Simulation summary

KRb3Tl4S4 (potassium rubidium thallium sulfide) (space group P3m1) | DFT-r2SCAN | mean atomic volume 33.9 Å^3/atom
AlInPAs (space group P3m1), ε_[1-100] = -4.5%, uniaxial | DFT-PBEsol | mean atomic volume 23.6 Å^3/atom
CdHg3STe3 (space group R3m) | Stillinger-Weber (force field) | mean atomic volume 31.4 Å^3/atom
AgSbSe3 (space group Cmcm) | DFT-HSE06 | mean atomic volume 25.3 Å^3/atom
NiCo2Pt (space group P4/mmm) | DFT (LDA) | mean atomic volume 11.3 Å^3/atom
TiP2O6F2 (space group P-3) | SevenNet-l3i5+D3(BJ) (machine-learned potential) | mean atomic volume 13.3 Å^3/atom
intermetallic YScZr (space group P3m1) | DFT-HSE06 | mean atomic volume 27.0 Å^3/atom
Ta2HfC3 (tantalum hafnium carbide) (space group Immm) | rev-vdW-DF2 | mean atomic volume 11.5 Å^3/atom
intermetallic Ir2Cu2Ni (space group C2/m) | HSE03 | mean atomic volume 13.0 Å^3/atom
SnCdGePAs (space group P1) | DFT-PBEsol | mean atomic volume 23.5 Å^3/atom
TiTaCu (space group P4/nmm), at 6 GPa | vdW-DF-cx | mean atomic volume 14.7 Å^3/atom
Ca2ZrTiO6 (space group C2/m) | r2SCAN+D3(BJ)-ATM | mean atomic volume 12.1 Å^3/atom
intermetallic Sr2Pt2Sn (space group Immm) | DFT-r2SCAN | mean atomic volume 25.1 Å^3/atom
CaIn2Se4 (calcium indium selenide) (space group I422) | optB88-vdW | mean atomic volume 28.4 Å^3/atom
intermetallic BaLa2Ag (space group P4mm) | DFT-PBEsol | mean atomic volume 34.0 Å^3/atom
Hf2ZrGa3Al6 (space group Fmmm) | PET-OMat-S (machine-learned potential) | mean atomic volume 17.5 Å^3/atom